Computed values

According to SevenNet-0 (machine-learned potential), HfSnO4 (P-4m2) has a lowest zone-center optical phonon frequency (negative if imaginary) of -38.96 1/cm.
At the r²SCAN level, 2H-gallium monoarsenide shows a lowest zone-center optical phonon frequency (negative if imaginary) of 57.04 1/cm.